Computed values

At the B3LYP level, Pt (Fm-3m) shows a magnetic moment of 0.53 μB/atom.